Calculated properties

pristine (100) surface of TiN, Mo(CO)6 adsorbed on a full inhibitor layer of ethanol (bound by EtOH → C2H5O* + ½ H2; 6.7 per nm²), 1.78 nm² cell; r2SCAN+rVV10 (remark: not checked against measurements; its electronic state is in doubt); energy of molecular adsorption, with negative values meaning bound -0.35 eV